LaPtSi [P213]
functional: DFT-r2SCAN
volume: 22.4 A^3/atom

Ca2MnTaO6 [P21/c]
functional: r²SCAN+U
energy offset ΔE to the next same-spin valence band: 0.00 eV

CuNpBr6 [C2]
functional: r²SCAN+rVV10
energy offset ΔE to the next same-spin valence band: 0.00 eV

P2Se [P21/m]
functional: r²SCAN+rVV10
46 component of the elastic stiffness tensor in Voigt notation: -1.2 GPa

Nd2ReC2 [Pnma]
functional: DFT-r2SCAN
spectral reflectance R(λ) at 450 nm: 36 %
spectral reflectance R(λ) at 550 nm: 45 %
spectral reflectance R(λ) at 633 nm: 45 %
spectral reflectance R(λ) at 650 nm: 45 %

MnPt5Zn2 [I4/mmm]
functional: DFT-r2SCAN
net magnetization: 0.00 μB per atom

Ca2LaUO6 [Pc]
functional: r²SCAN+U
principal component of the electric field gradient at the lanthanum site: -16.6 ×10²¹ V/m²
asymmetry parameter of the electric field gradient at La: 0.73
La NQCC (absolute value): 82.7 MHz
max. NQR freq. (La): 16.7 MHz

Y2NiCu [Amm2]
functional: DFT-r2SCAN
mean Bader effective charge Q_B of Y: 1.49 e
mean Bader effective charge Q_B of Ni: -1.57 e
mean Bader effective charge Q_B of Cu: -1.41 e